Q: What does scalar-relativistic CCSD(T) give for an isolated pair of neutral K and Hf atoms (lowest electronic state found, relative to the separate atoms) (remark: not checked against measurements; lacks spin-orbit coupling, which matters here)?
A: The interaction energy at a separation of 2.8 Å is 0.351 eV and the interaction energy at a separation of 3 Å is 0.171 eV.

Q: What does scalar-relativistic Hartree-Fock give for the Cl–Re pair (neutral atoms, isolated) (ΔE = E$_{pair}$ − ΣE_atom, lowest electronic state identified) (remark: not checked against measurements; lacks spin-orbit coupling, which matters here)?
A: The interaction energy at a separation of 1 Å is 137.8 eV, the interaction energy at a separation of 1.1 Å is 89.59 eV, the interaction energy at a separation of 1.2 Å is 58.29 eV, the interaction energy at a separation of 1.3 Å is 38.14 eV, the interaction energy at a separation of 1.4 Å is 24.47 eV and the interaction energy at a separation of 1.5 Å is 15.30 eV.

Task: estimate the scalar-relativistic PBE0 result for an isolated pair of neutral Ar and Rh atoms (lowest electronic state found, relative to the separate atoms) (remark: not checked against measurements).
Answer: interaction energy at a separation of 0.25 Å 8600.3 eV, interaction energy at a separation of 0.3 Å 5717.3 eV, interaction energy at a separation of 0.35 Å 3948.5 eV, interaction energy at a separation of 0.4 Å 2743.3 eV, interaction energy at a separation of 0.45 Å 1968.3 eV and interaction energy at a separation of 0.5 Å 1451.7 eV

Task: estimate the scalar-relativistic Hartree-Fock result for the C–Kr pair (neutral atoms, isolated) (ΔE = E$_{pair}$ − ΣE_atom, lowest electronic state identified) (remark: not checked against measurements).
Answer: interaction energy at a separation of 0.9 Å 74.60 eV, interaction energy at a separation of 1 Å 47.15 eV, interaction energy at a separation of 1.1 Å 29.94 eV, interaction energy at a separation of 1.2 Å 19.25 eV, interaction energy at a separation of 1.3 Å 12.62 eV and interaction energy at a separation of 1.4 Å 8.482 eV

Q: What does scalar-relativistic Hartree-Fock give for the Mg–Mn pair (neutral atoms, isolated) (ΔE = E$_{pair}$ − ΣE_atom, lowest electronic state identified) (remark: not checked against measurements)?
A: The interaction energy at a separation of 0.45 Å is 847.3 eV, the interaction energy at a separation of 0.5 Å is 622.2 eV, the interaction energy at a separation of 0.6 Å is 365.1 eV, the interaction energy at a separation of 0.7 Å is 233.3 eV, the interaction energy at a separation of 0.8 Å is 154.2 eV and the interaction energy at a separation of 0.9 Å is 101.9 eV.

Task: estimate the scalar-relativistic CCSD(T) result for the Mg–Ti pair (neutral atoms, isolated) (ΔE = E$_{pair}$ − ΣE_atom, lowest electronic state identified) (remark: not checked against measurements).
Answer: interaction energy at a separation of 1 Å 68.94 eV, interaction energy at a separation of 1.1 Å 45.60 eV, interaction energy at a separation of 1.2 Å 30.51 eV, interaction energy at a separation of 1.3 Å 20.96 eV, interaction energy at a separation of 1.4 Å 14.68 eV and interaction energy at a separation of 1.5 Å 10.55 eV

Task: estimate the scalar-relativistic MP2 result for the As–Kr pair (neutral atoms, isolated) (ΔE = E$_{pair}$ − ΣE_atom, lowest electronic state identified) (remark: not checked against measurements).
Answer: interaction energy at a separation of 2 Å 4.164 eV, interaction energy at a separation of 2.2 Å 2.708 eV, interaction energy at a separation of 2.4 Å 1.976 eV, interaction energy at a separation of 2.6 Å 1.096 eV, interaction energy at a separation of 2.8 Å 0.591 eV and interaction energy at a separation of 3 Å 0.306 eV

Q: What does scalar-relativistic Hartree-Fock give for an isolated pair of neutral Na and Kr atoms (lowest electronic state found, relative to the separate atoms) (remark: not checked against measurements)?
A: The interaction energy at a separation of 3 Å is 0.242 eV, the interaction energy at a separation of 3.25 Å is 0.169 eV and the interaction energy at a separation of 3.5 Å is 0.120 eV.

Q: What does scalar-relativistic CCSD(T) give for the I–Hg pair (neutral atoms, isolated) (ΔE = E$_{pair}$ − ΣE_atom, lowest electronic state identified) (remark: not checked against measurements)?
A: The interaction energy at a separation of 1.6 Å is 28.50 eV, the interaction energy at a separation of 1.8 Å is 12.20 eV, the interaction energy at a separation of 2 Å is 4.773 eV, the interaction energy at a separation of 2.2 Å is 1.456 eV, the interaction energy at a separation of 2.4 Å is 0.080 eV and the interaction energy at a separation of 2.6 Å is -0.386 eV.

Task: estimate the scalar-relativistic r2SCAN result for an isolated pair of neutral N and Bi atoms (lowest electronic state found, relative to the separate atoms) (remark: not checked against measurements).
Answer: interaction energy at a separation of 0.5 Å 952.1 eV, interaction energy at a separation of 0.6 Å 538.2 eV and interaction energy at a separation of 0.7 Å 317.1 eV

Q: What does scalar-relativistic MP2 give for the Al–Au pair (neutral atoms, isolated) (ΔE = E$_{pair}$ − ΣE_atom, lowest electronic state identified) (remark: not checked against measurements)?
A: The interaction energy at a separation of 2 Å is -2.829 eV.

Q: What does scalar-relativistic MP2 give for an isolated pair of neutral Co and Hf atoms (lowest electronic state found, relative to the separate atoms) (remark: not checked against measurements; lacks spin-orbit coupling, which matters here; less sure, as one determinant describes the pair poorly; far from CCSD(T), as second order isn't enough)?
A: The interaction energy at a separation of 1.2 Å is 35.54 eV, the interaction energy at a separation of 1.8 Å is -5.776 eV and the interaction energy at a separation of 2 Å is -6.731 eV.

Q: What does scalar-relativistic ωB97M-V give for the Mg–Ta pair (neutral atoms, isolated) (ΔE = E$_{pair}$ − ΣE_atom, lowest electronic state identified) (remark: not checked against measurements)?
A: The interaction energy at a separation of 0.25 Å is 8335.9 eV, the interaction energy at a separation of 0.3 Å is 5295.1 eV, the interaction energy at a separation of 0.35 Å is 3520.2 eV, the interaction energy at a separation of 0.4 Å is 2441.5 eV, the interaction energy at a separation of 0.45 Å is 1744.9 eV and the interaction energy at a separation of 0.5 Å is 1268.0 eV.

Q: What does scalar-relativistic MP2 give for an isolated pair of neutral Cr atoms (lowest electronic state found, relative to the separate atoms) (remark: not checked against measurements)?
A: The interaction energy at a separation of 0.25 Å is 6570.8 eV, the interaction energy at a separation of 0.3 Å is 4201.2 eV, the interaction energy at a separation of 0.35 Å is 2816.3 eV, the interaction energy at a separation of 0.4 Å is 1977.8 eV, the interaction energy at a separation of 0.45 Å is 1442.3 eV and the interaction energy at a separation of 0.5 Å is 1048.6 eV.

Q: What does scalar-relativistic CCSD(T) give for the Li–In pair (neutral atoms, isolated) (ΔE = E$_{pair}$ − ΣE_atom, lowest electronic state identified) (remark: not checked against measurements)?
A: The interaction energy at a separation of 0.35 Å is 862.9 eV, the interaction energy at a separation of 0.4 Å is 609.2 eV, the interaction energy at a separation of 0.45 Å is 443.7 eV, the interaction energy at a separation of 0.5 Å is 332.8 eV, the interaction energy at a separation of 0.6 Å is 200.4 eV and the interaction energy at a separation of 0.7 Å is 125.8 eV.

Q: What does scalar-relativistic Hartree-Fock give for an isolated pair of neutral Zr and Pd atoms (lowest electronic state found, relative to the separate atoms) (remark: not checked against measurements)?
A: The interaction energy at a separation of 0.7 Å is 908.0 eV, the interaction energy at a separation of 0.8 Å is 539.2 eV, the interaction energy at a separation of 0.9 Å is 318.8 eV, the interaction energy at a separation of 1 Å is 192.0 eV, the interaction energy at a separation of 1.1 Å is 118.2 eV and the interaction energy at a separation of 1.2 Å is 73.55 eV.

Task: estimate the scalar-relativistic MP2 result for an isolated pair of neutral Cl and Cd atoms (lowest electronic state found, relative to the separate atoms) (remark: not checked against measurements).
Answer: interaction energy at a separation of 0.8 Å 310.1 eV, interaction energy at a separation of 0.9 Å 189.2 eV, interaction energy at a separation of 1 Å 119.5 eV, interaction energy at a separation of 1.1 Å 77.67 eV, interaction energy at a separation of 1.2 Å 51.17 eV and interaction energy at a separation of 1.3 Å 33.62 eV

Task: estimate the scalar-relativistic ωB97M-V result for an isolated pair of neutral I and Ba atoms (lowest electronic state found, relative to the separate atoms) (remark: not checked against measurements).
Answer: interaction energy at a separation of 2.4 Å -0.265 eV and interaction energy at a separation of 2.6 Å -2.175 eV

Task: estimate the scalar-relativistic ωB97M-V result for the I–Ta pair (neutral atoms, isolated) (ΔE = E$_{pair}$ − ΣE_atom, lowest electronic state identified) (remark: not checked against measurements; lacks spin-orbit coupling, which matters here).
Answer: interaction energy at a separation of 1.8 Å 9.955 eV, interaction energy at a separation of 2 Å 2.325 eV, interaction energy at a separation of 2.2 Å -1.080 eV and interaction energy at a separation of 2.4 Å -2.483 eV

Task: estimate the scalar-relativistic ωB97M-V result for the Fe–Ta pair (neutral atoms, isolated) (ΔE = E$_{pair}$ − ΣE_atom, lowest electronic state identified) (remark: not checked against measurements; lacks spin-orbit coupling, which matters here).
Answer: interaction energy at a separation of 1.6 Å 2.355 eV and interaction energy at a separation of 1.8 Å -0.023 eV

Q: What does scalar-relativistic Hartree-Fock give for the Nb–Hg pair (neutral atoms, isolated) (ΔE = E$_{pair}$ − ΣE_atom, lowest electronic state identified) (remark: not checked against measurements)?
A: The interaction energy at a separation of 0.8 Å is 721.0 eV, the interaction energy at a separation of 0.9 Å is 438.0 eV, the interaction energy at a separation of 1 Å is 273.2 eV, the interaction energy at a separation of 1.1 Å is 175.1 eV, the interaction energy at a separation of 1.2 Å is 114.9 eV and the interaction energy at a separation of 1.3 Å is 77.03 eV.

Q: What does scalar-relativistic MP2 give for an isolated pair of neutral V and I atoms (lowest electronic state found, relative to the separate atoms) (remark: not checked against measurements)?
A: The interaction energy at a separation of 0.9 Å is 264.9 eV, the interaction energy at a separation of 1 Å is 176.3 eV, the interaction energy at a separation of 1.1 Å is 115.9 eV, the interaction energy at a separation of 1.2 Å is 76.53 eV, the interaction energy at a separation of 1.3 Å is 50.95 eV and the interaction energy at a separation of 1.4 Å is 33.80 eV.

Q: What does scalar-relativistic LDA give for the Nb–Bi pair (neutral atoms, isolated) (ΔE = E$_{pair}$ − ΣE_atom, lowest electronic state identified) (remark: not checked against measurements; lacks spin-orbit coupling, which matters here)?
A: The interaction energy at a separation of 1.8 Å is 8.841 eV, the interaction energy at a separation of 2 Å is 1.219 eV, the interaction energy at a separation of 2.2 Å is -2.292 eV and the interaction energy at a separation of 2.4 Å is -3.489 eV.

Q: What does scalar-relativistic ωB97M-V give for an isolated pair of neutral N and Ne atoms (lowest electronic state found, relative to the separate atoms) (remark: not checked against measurements)?
A: The interaction energy at a separation of 0.3 Å is 768.4 eV, the interaction energy at a separation of 0.35 Å is 539.2 eV, the interaction energy at a separation of 0.4 Å is 382.3 eV, the interaction energy at a separation of 0.45 Å is 274.0 eV, the interaction energy at a separation of 0.5 Å is 198.5 eV and the interaction energy at a separation of 0.6 Å is 107.7 eV.